Calculated properties

| compound | symmetry | method | magnetization M [Bohr magnetons per atom] |
|---|---|---|---|
| Cs2SnI2Cl2 | I4/mmm | HSE06 | 0.00 |
| Li$_{6}$Co$_{3}$I$_{14}$ | P$\bar{1}$ | r2SCAN+rVV10 | 0.13 |